Simulation summary

We ran SCAN+rVV10 on germane (I-43m) and found that its formation energy from the elements is 0.11 eV atom⁻¹. When CaLu2TiP4 (P2/m) is calculated with GGA-PBEsol, the formation energy from the elements is -1.28 eV atom⁻¹. When Ti2SiMoC4 (P3m1) is calculated with GGA-PBEsol, the formation energy from the elements is 0.03 eV atom⁻¹. When Hg4Sn2S3Te3 (P3m1) is calculated with PET-MAD-S 1.6 (machine-learned potential), the formation energy from the elements is -0.14 eV atom⁻¹. When BaSrAu3Pb4As (Pmm2) is calculated with r²SCAN+SOC, the formation energy from the elements is -0.45 eV atom⁻¹. When RhSn2 (Fm-3m) is calculated with r2SCAN meta-GGA, the formation energy from the elements is -0.40 eV atom⁻¹. We ran PET-OMat-S (machine-learned potential) on TaAu2Cu (P4/mmm) and found that its formation energy from the elements is -0.07 eV atom⁻¹. We ran WC on ordered Mg0.8Zn0.2Te (R-3m) and found that its formation energy from the elements is -0.68 eV atom⁻¹. We ran LAK on BaMg2LaFe (Imma) (Imma configuration) (remark: doubtful: it includes the strain energy of another functional's geometry) and found that its formation energy from the elements is 0.41 eV atom⁻¹. When BaAg2 (Cmmm) is calculated with GGA-PBEsol, the formation energy from the elements is -0.24 eV atom⁻¹. When MgBeSnPbP4 (Aem2) is calculated with PET-OMAD-S+D3(BJ) (machine-learned potential), the formation energy from the elements is -0.06 eV atom⁻¹. When Ta4Mo3Ir (Pmmm) is calculated with PET-MAD-S 1.6 (machine-learned potential), the formation energy from the elements is -0.38 eV atom⁻¹. When SrCaPtCuAl4 (P1) is calculated with HSE06 hybrid DFT (remark: doubtful: it includes the strain energy of another functional's geometry), the formation energy from the elements is -0.60 eV atom⁻¹. When V3Pd2Pt (P4/mmm) is calculated with MACE-MPA-0 (machine-learned potential), the formation energy from the elements is -0.31 eV atom⁻¹. When Cd3STe2 (P3m1) is calculated with r2SCAN meta-GGA, the formation energy from the elements is -0.60 eV atom⁻¹. We ran GGA-PBEsol on Na4Y2ScInSe8 (C2/m) and found that its formation energy from the elements is -1.44 eV atom⁻¹. When La6SiPb2 (Amm2) is calculated with HSE06 hybrid DFT, the formation energy from the elements is -0.63 eV atom⁻¹. When TiNi4In3 (I4/mmm) is calculated with MACE-MPA-0 (machine-learned potential), the formation energy from the elements is -0.21 eV atom⁻¹. We ran GGA-PBEsol on ZrSi3C2Ge2 (P-4m2) and found that its formation energy from the elements is 0.00 eV atom⁻¹. When HfMn2P2 (I4/mmm) is calculated with BLYP, the formation energy from the elements is -0.62 eV atom⁻¹. When Ba2WAuO6 (C2/m) is calculated with BEEF-vdW (remark: doubtful: it includes the strain energy of another functional's geometry), the formation energy from the elements is -2.14 eV atom⁻¹. When BaIrGe (P4/nmm) is calculated with r2SCAN meta-GGA, the formation energy from the elements is -0.69 eV atom⁻¹. When TaRuFeTl (F-43m) is calculated with RPA@r²SCAN, the formation energy from the elements is 0.12 eV atom⁻¹. We ran r2SCAN meta-GGA on MgHg2Zn2Se5 (I-4m2) and found that its formation energy from the elements is -0.71 eV atom⁻¹. We ran HSE06 hybrid DFT on ZrScGa4 (P6/mmm) and found that its formation energy from the elements is -0.56 eV atom⁻¹. When MoRu2Co (Pmm2) is calculated with r²SCAN+rVV10, the formation energy from the elements is 0.08 eV atom⁻¹. We ran MACE-MPA-0 (machine-learned potential) on BaCuBi (P63/mmc) and found that its formation energy from the elements is -0.55 eV atom⁻¹. We ran vdW-DF3-opt1 on MgMo5Te8 (F-43m) and found that its formation energy from the elements is 0.15 eV atom⁻¹. When Mg5MnPt6 (Immm) is calculated with GGA-PBEsol (remark: not the ground state), the formation energy from the elements is -0.73 eV atom⁻¹. When Sb2GaP3 (Immm) is calculated with HSE06 hybrid DFT (remark: doubtful: it includes the strain energy of another functional's geometry), the formation energy from the elements is 0.13 eV atom⁻¹. When Ba3ScSn2O9 (P-3m1) is calculated with GGA-PBEsol, the formation energy from the elements is -2.56 eV atom⁻¹. When RhCo2 (Fd-3m) is calculated with MACE-MPA-0 (machine-learned potential), the formation energy from the elements is 0.06 eV atom⁻¹.